Calculated properties

[WC] BaCaN4 (C2), +1.5% shear strain between [001] and [010]: calculated VBM–CBM gap = 0.00 eV